DFT results

1. aqueous-phase [NbCl5(H2O)], octahedral structure, 2S + 1 = 1: B3LYP-D4/C-PCM with 12 explicit outer waters mean bond length from Nb to Cl 2.367 Å, mean bond length from Nb to water 2.048 Å, number of hydrogen bonds donated to the outer waters 2, number of hydrogen bonds accepted from the outer waters 1
2. [NbOCl2(OH)3]²⁻ anion in water, octahedral structure, 2S + 1 = 1: B3LYP-D4/C-PCM with 12 explicit outer waters mean bond length from Nb to Cl 2.748 Å, mean bond length from Nb to oxo 1.753 Å, mean bond length from Nb to hydroxide 1.972 Å, number of hydrogen bonds donated to the outer waters 2, number of hydrogen bonds accepted from the outer waters 10